{"formula": "Pd2Se3S", "sg": "P-3m1", "xc": "vdW-DF3-opt1", "remark": "doubtful: it includes the strain energy of another functional's geometry", "E_mix (ref. PdSe₂ and PdS₂, both P3̄m1) [meV per atom]": 2.205}